We ran r2SCAN-D4/SMD//B3LYP-D4 on the aqueous cleavage of the Ge-Si bond of GeH-Si at a corner of a ten-atom cage cut from silicon and capped with H, as on a (111) face, with Si elsewhere (a cluster model of SiGe) by HF (1 M etchant, +3 explicit H2O, direct reaction, no adduct formed) (remark: this method missed its lab check; ωB97M-V's barriers for Ge and SiGe are far above those from measured etch rates) and found that its Gibbs energy barrier at 25 °C (largest rise from the reactants or any minimum reached first) is 184.9 kJ/mol and its log10 of the Eyring rate per bond in s⁻¹ (25 °C, 1 mol/L of etchant) is -19.6.

When Si migration by the vacancy mechanism in V2AlC (P63/mmc) (on Al's site, paired with a vacancy of Al) is calculated with RPBE on r2SCAN geometries (remark: not checked against measurements), the solute-vacancy binding energy (positive if they attract) is 0.18 eV.

When a Si dangling bond (backed by three Si, a model of the Pb1 centre) near the interface of Si(001) surface covered with Si4O5N2 (1.0 Å into the Si from interface 2, total charge +1, reaction: Si-H + H in a bond of the channel → bare Si + H2) is calculated with r2SCAN + transition-state theory with a kT/h prefactor (remark: one path at one site in one model; the H2 is bound to the site; the same calculation in HSE06 missed its lab check), the log10 of the zero-point-corrected reverse rate per second (at 125 °C) is 8.5 and the log10 of the zero-point-corrected reverse rate per second (at 400 °C) is 10.5.

When vacant O site near the boundary between non-crystalline Al2O3 and non-crystalline InGa3Zn2O8 (1.3 Å into the amorphous Al2O3 from interface 2, total charge 0, reaction: the O vacancy + H2 → 2 H on its cations) is calculated with r2SCAN meta-GGA (remark: one path at one site in one model; only H's modes are counted; not checked against measurements), the zero-point correction to the forward barrier (with hydrogen) is -0.087 eV, the zero-point correction to the forward barrier (with deuterium) is -0.062 eV, the zero-point correction to the reverse barrier (with hydrogen) is -0.066 eV, the zero-point correction to the reverse barrier (with deuterium) is -0.047 eV, the zero-point correction to the reaction energy (with hydrogen) is -0.021 eV and the zero-point correction to the reaction energy (with deuterium) is -0.015 eV.

We ran r2SCAN+rVV10 on Zn_4/α-Al2O3(0001) (clean surface) (lowest-energy non-flat-lying structure) and found that its shortest Zn-Zn distance within the cluster is 2.41 Å, its shortest distance to a surface O atom is 2.05 Å, its net Bader charge on the cluster is 0.17 e, its net Hirshfeld spin moment on the cluster is 0.0 μB and its adhesion energy against the free cluster frozen in this shape (positive if bound) is 2.74 eV.

We ran PBE0-D3(BJ)//ωB97X-D3(BJ) on gaseous SiMe3Br (name: bromotrimethylsilane) (remark: not checked against measurements; the ion is at best metastable) and found that its adiabatic electron affinity (the anion is in loosely held pieces) is -0.54 eV and its anion vertical detachment energy (the anion is in loosely held pieces) is 3.32 eV.

When C54 TiSi2(001) with 7.6 N atoms per nm², deposited at random and annealed (mean of 2 samples, 157 Å² surface cell, with a the shortest axis and c the longest) is calculated with r2SCAN meta-GGA (remark: the bare face reconstructs in this cell), the mean Si-N bond length between added atoms and the substrate is 1.73 Å and the mean Ti-N bond length between added atoms and the substrate is 2.15 Å.

When the gas-phase dissociative electron attachment e⁻ + Si(NMe2)2(OMe) → Si(NMe2)2 + OCH3⁻ is calculated with r2SCAN-D4//ωB97X-D3(BJ) (remark: not checked against measurements), the thermochemical threshold energy at 0 K is 1.56 eV.